Simulation summary

We ran r2SCAN meta-GGA on wurtzstannite copper zinc tin sulfide and found that its highest thickness-shear piezoelectric coupling K² is 0.8 %, its largest effective e_31 of a substrate-clamped film is 0.28 C m⁻² and its maximum piezoelectric energy-harvesting figure of merit (FOM) is 0.8 GPa. We ran r²SCAN+rVV10 on vanadium telluride (V2Te9) (C2/c, no. 15) and found that its rms displacement of V along the a axis at 298 K is 0.112 Å, its r.m.s. amplitude of vibration of vanadium parallel to the b axis at 298 K is 0.121 Å, its u_rms of V along c at 298 K is 0.117 Å, its rms displacement of Te along the a axis at 298 K is 0.141 Å, its r.m.s. amplitude of vibration of tellurium parallel to the b axis at 298 K is 0.148 Å and its u_rms of Te along c at 298 K is 0.139 Å.